Compound & System & Functional & Remark & ⁷¹Ga quadrupole coupling C_Q (eQV_zz/h) [MHz] \\
\hline
a-Ga-Zn-O (cation ratio Ga:Zn = 1:1) & Ga atom (bonded to 4 O; 2.71 Å from the defect) at interstitial H (charge +1; as a hydroxyl; nearest metals Ga at 2.4 Å, Zn at 2.4 Å, Ga at 2.7 Å, Ga at 2.7 Å and Zn at 2.9 Å) & HSE06 on r2SCAN geometries & such values missed their lab check; a learned potential made the glass; includes a lasting rearrangement of the glass & 14.0 \\